At the DFT (r2SCAN) level, inverse Heusler Fe2CoGe ([001] axis strained uniaxially by +2%) shows a density of states within about 0.2 eV of the Fermi energy of 0.674 states/eV per atom, an avg. Fermi velocity vF of 3.636 10⁵ m/s, a spin polarization near the Fermi level of -39.33 %, a largest local spin magnetic moment μ_spin of 2.816 μ_B and a uniaxial stress (+ tensile, − compressive) of 2.097 GPa.
At the rVV10 level, Ti3Mo [Imma] (remark: doubtful: the average over energy may be far from the value at the Fermi level itself, and can even change the other way) shows a density of states within about 0.2 eV of the Fermi energy of 1.255 states/eV per atom.
According to hybrid DFT (HSE06), tetragonal ZrPt6Ag [P4/mmm] (ε_biax = +2.4% in the (001) plane) has a density of states within about 0.2 eV of the Fermi energy of 0.646 states/eV per atom.
According to hybrid DFT (HSE06), B2 VRu [Pm-3m] (pressurized to 12 GPa) has a density of states within about 0.2 eV of the Fermi energy of 1.127 states/eV per atom and an avg. Fermi velocity vF of 4.156 10⁵ m/s.